Calculated properties

| crystal | space group | case | method | remark | result |
|---|---|---|---|---|---|
| orthorhombic MgCdZn4O6 (magnesium cadmium zinc oxide) | Pmm2 | point defect Mn_Zn (site 2 of 2), sublattice concentration 1/8 | DFT-PBE | - | total spin moment per cell 4.938 μB; largest local spin magnetic moment μ_spin 4.595 μB |
| rock-salt CsCl | - | neutral point defect v_Cl, 32-atom supercell | DFT-PBEsol | doubtful | total spin moment per cell 1 μB |
| Cu2ZnSnSe4 | I-42m | V substituting for Sn, 1 in 4 | DFT (r2SCAN) | - | total spin moment per cell 1.069 μB; largest local spin magnetic moment μ_spin 1.598 μB |
| tetragonal CdCr2S4 (cadmium chromium sulfide) | I41/amd | point defect Al_Cd, sublattice concentration 1/4 | DFT-PBE | doubtful: the moment doesn't fit the electron count, so bands are partly filled on this k-mesh | total spin moment per cell 24 μB; largest local spin magnetic moment μ_spin 2.916 μB |
| Al2PAs | Pm | neutral Al vacancy (site 2 of 6), 24-atom cell | DFT-PBE | doubtful: the cell, or its vacuum, may be too small for this result | total spin moment per cell 0.994 μB; largest local spin magnetic moment μ_spin 0.176 μB |
| trigonal SnHfSSe3 | P3m1 | point defect Br_Se (site 2 of 3), 16.7% Br doping | WC | doubtful | total spin moment per cell 0.391 μB; largest local spin magnetic moment μ_spin 0.193 μB |
| Mg2GeSiN4 | P21 | S substituting for N (site 4 of 4), 1 in 16 | DFT-PBEsol | - | total spin moment per cell 0.925 μB; largest local spin magnetic moment μ_spin 0.194 μB |
| monoclinic ordered W0.25Mo0.75O3 | Pm | point defect P_O (site 4 of 12), 8.33% P doping | DFT (LDA) | doubtful: the moment doesn't fit the electron count, so bands are partly filled on this k-mesh | total spin moment per cell 0.837 μB; largest local spin magnetic moment μ_spin 0.256 μB |
| ordered InSe0.5S0.5 | - | point defect Sb_Se in a sheet, sublattice concentration 1/8 | WC | - | total spin moment per cell 0.998 μB; largest local spin magnetic moment μ_spin 0.391 μB |
| tetragonal SrCa2F6 (strontium calcium fluoride) | I4/mmm | point defect In_Ca, 10% In doping | DFT (LDA) | - | total spin moment per cell 1 μB; largest local spin magnetic moment μ_spin 0.502 μB |
| orthorhombic ordered Ge0.5Si0.5O2 | C2221 | point defect Bi_Ge, sublattice concentration 1/4 | DFT (r2SCAN) | - | total spin moment per cell 1 μB; largest local spin magnetic moment μ_spin 0.259 μB |
| trigonal PtSnS2Se2 | P3m1 | point defect Sb_Sn, sublattice concentration 1/4 | B3LYP | doubtful | total spin moment per cell 0.500 μB; largest local spin magnetic moment μ_spin 0.072 μB |